We ran r2SCAN + SOC on tetragonal AgAsBaS4 (space group I-4) and found that its spin splitting ΔEVB is 0.00 meV and its spin splitting ΔCB is 8 meV.
When monoclinic C16H17NO (space group P21) is calculated with r2SCAN + SOC, the spin splitting ΔEVB is 0.00 meV and the spin splitting ΔCB is 0.00 meV.